Calculations on Sc3InO (Pm-3m, cubic) with DFT-PBEsol yield a lowest q = 0 optical phonon frequency ν_opt (minus sign if imaginary) of 153.2 1/cm.